Calculated properties

Within DFT (PBEsol), Cu8FeCo (Cmmm) is found to have a density of states within about 0.2 eV of the Fermi energy of 0.501 states/eV per atom, a spin polarization near EF of -38.13 % and a maximum local spin moment of 2.684 μ_B.
Within HSE06+D3(BJ), NbSn2S6 (R-3) is found to have a density of states within about 0.2 eV of the Fermi energy of 0.199 states/eV per atom.
Hf2TiCrN4 (Pmm2, No. 25) (-0.8% biaxial strain in the (100) plane) was studied in r2SCAN meta-GGA, where its density of states within about 0.2 eV of the Fermi energy equals 0.355 states/eV per atom, its spin polarization near EF equals 3.96 % and its maximum local spin moment equals 2.698 μ_B.
Y2C (R-3m, No. 166) was studied in vdW-DF-cx+U, where its density of states within about 0.2 eV of the Fermi energy equals 0.916 states/eV per atom and its mean magnitude of the group velocity on the Fermi surface equals 2.218 10⁵ m/s.